First-principles data

Fe4ZrBaP4 (#12)
functional: DFT (PBE)
a-axis length: 10.66 Å
cell parameter along the b axis: 3.847 Å
unit-cell edge length c: 7.785 Å
D_calc: 6.411 g/cm3
average distance from each atom to its closest neighbor: 2.348 Å
lattice angle β of the conventional cell: 110.9 deg

Pb2SSe (#129), -1.5% biaxial strain in the (001) plane
functional: r2SCAN meta-GGA
electron band mass: 0.16 m₀

HfSe2, free-standing 2D crystal, on the lattice of HfS2
functional: DFT (PBEsol)
electron affinity χ: 5.14 eV

Al5NiCo4 (#83), -3.6% biaxial strain in the (001) plane
functional: MEAM (force field)
average volume per atom: 11.4 A^3/atom